crystal & functional & result \\
\hline
4-fold supercell of the Σ11(113) copper boundary with C solutes at both interstitial position 2 and the spacious substitutional site & r2SCAN & segregation energy per defect -0.831 eV; boundary energy -0.272 J/m²; excess volume 0.473 Å; specific resistance 0.4513 fΩ m² \\
Si⁰–Si²⁺–O diffusion pathway for boron at the interface between (001) silicon and SiO$_2$ (model A, entry 32: Si–Si = 2.36 Å, Si–O–Si = 142°) subjected to +2.0% strain & PET-MAD (a learned potential) & formation energy relative to the atom in crystalline Si 1.97 eV; energy change in the hop -0.000122 eV \\
SiFCl + H$_3$Ge–SH insertion reaction & OrbMol (a learned potential, on PBE0 structures) & binding energy of the complex 34.44 kJ/mol; insertion barrier 47.21 kJ/mol; reaction energy -154.45 kJ/mol \\
As-doped a-Ti$_{0.33}$Si$_{0.67}$/Si contact (sample 4, dopant on Si site 1 in plane 3, with 4 Si neighbors) & HSE06 with spin–orbit coupling & segregation energy from the bulk -0.767 eV; shift of the electron barrier -0.806 eV \\
Σ9(114) molybdenum grain boundary with oxygen in interstice 1 and carbon in interstice 3 & PET-MAD (a learned potential, grain ang: 18, relaxed ang: 13) & segregation energy per defect -1.86 eV; boundary energy -0.974 J/m²; excess volume 0.698 Å \\
Σ5(210) boundary in copper modeled in a 2-fold cell containing a roomy-site vacancy and sulfur in interstice 1 & r2SCAN (CP2K, on a learned potential's structure) & specific resistance 0.775 fΩ m² \\
a Σ27(115) grain boundary in Rh with H in hole 2 and P for its tight atom & r2SCAN & segregation energy per defect -0.447 eV; excess volume 1.09 Å \\
substitutional C on Si site 2 (2 Ge and 2 Si neighbors) in layer 4 of the a-Ti$_{0.62}$(Si,Ge)0.38/Si$_{0.5}$Ge$_{0.5}$ interface (sample 1) & PET-MAD (a learned potential, unrelaxed) & segregation energy from the bulk -0.0579 eV \\
Si hopping along C(for Si⁰)-Si²⁺-O at a Si(001)/SiO2 interface, model B (entry 46: Si-Si 2.34 Å, Si-O-Si 150°) at +1.4% strain & PET-MAD (a learned potential) & energy change in the hop 1.25 eV; migration barrier 1.94 eV \\
Se_Ge at the a-Ti$_{0.50}$(Si,Ge)0.50/Si$_{0.5}$Ge$_{0.5}$ contact (plane 3, site 3, 2 Ge + 2 Si neighbours, sample 10) & a tunnelling model on r2SCAN (VASP, relaxed) & log10 of the contact resistivity in Ω cm² -9.49 \\
In-doped a-Ti$_{0.50}$Si$_{0.50}$/Si contact (sample 3, dopant on Si site 1 in plane 4, with 4 Si neighbors) & r2SCAN (VASP, relaxed) & segregation energy from the bulk -0.778 eV; shift of the electron barrier 0.579 eV; volume added by the dopant 6.05 Å³ \\
Σ7(123) molybdenum grain boundary with sulfur segregated to interstitial site 1, carbon to interstitial site 3 and sulfur to the small-volume substitutional site & r2SCAN & segregation energy per defect -1.97 eV; excess volume 1.62 Å; specific resistance 1.621 fΩ m² \\
B for Si in plane 1 (site 1, with 1 Ti, 1 Ge and 3 Si as neighbours) at a contact of amorphous Ti0.50(Si,Ge)0.50 on Si0.5Ge0.5, sample 18 & HSE06 with spin–orbit coupling & segregation energy from the bulk -0.855 eV; shift of the electron barrier 0.186 eV \\
a Σ5(210) grain boundary in Cu with its tight atom taken out & LDA (CP2K, on a learned potential's structure, transmission mesh ang: 180) & specific resistance 0.1373 fΩ m² \\
Sb for Si in the film (site 10, with 4 Ti and 3 Si as neighbours) at a contact of amorphous Ti0.50Si0.50 on Si, wide sample 10 & HSE06 with spin–orbit coupling & segregation energy from the bulk -1.19 eV; shift of the electron barrier -0.0272 eV \\
Si migration along the Si⁰-Si²⁺-NH path (NH replacing O) at the Si(001)/SiO$_2$ interface (model A, entry 19, Si-Si bond length 2.35 Å, Si-O-Si bond angle 139°) & HSE06 & formation energy relative to the atom in crystalline Si 4.04 eV; energy change in the hop -0.675 eV; migration barrier 1.16 eV \\
Σ11(113) boundary of molybdenum with O solute in interstice 1 & LDA (CP2K, unrelaxed, basis: double-ζ polarised) & specific resistance 0.985 fΩ m² \\
-1%-strained Be/Os/Pd(111) surface (one Be layer) with adsorbed oxygen & PET-MAD (a learned potential) & O adsorption energy at 1/4 ML -6.72 eV; O adsorption energy from 1/4 to 1/2 ML -6.27 eV; O adsorption energy from 1/2 to 1 ML -5.48 eV; upright O vibration at 1/4 ML 548 cm⁻¹ \\
Si migration along the O-Si⁴⁺-O path at the Si(110)/SiO$_2$ interface (model B, around site 1, Si-O-Si angles 123° and 124°) & PET-MAD (a learned potential) & formation energy relative to the atom in crystalline Si 4.05 eV; energy change in the hop -0.0929 eV \\
a (11-23) grain boundary in Ru & LDA (VASP, on a learned potential's structure) & boundary energy 2.10 J/m² \\
Ge hop across Si-O-Si unit no. 21 (130°), along Si(IV)-N-Si(IV) formed by N-for-O substitution, in SiO$_2$ glass (model G) & PET-MAD (a learned potential) & formation energy relative to the atom in crystalline Si 1.63 eV; migration barrier 0.354 eV \\
Sn-doped a-Zr$_{0.50}$Si$_{0.50}$/Si contact (sample 2, dopant on Si site 1 in plane 4, with 4 Si neighbors) & r2SCAN (VASP, relaxed, force limit: 0.01, spin orbit: False) & segregation energy from the bulk 0.109 eV; shift of the electron barrier -0.0194 eV; volume added by the dopant 7.19 Å³ \\
O on Al/Mo/Al(111) (ε = -1%) & r2SCAN (our DFT code, four layers) & O adsorption energy at 1/4 ML -4.25 eV; O adsorption energy from 1/4 to 1/2 ML -4.54 eV; change in work function at 1/4 ML 0.083 eV; upright O vibration at 1/4 ML 405 cm⁻¹ \\
Al-doped a-Ti$_{0.50}$Si$_{0.50}$/Si contact (sample 14, dopant on Si site 1 in plane 2, with 4 Si neighbors) & a tunnelling model on r2SCAN (VASP, relaxed) & log10 of the contact resistivity in Ω cm² -8.94 \\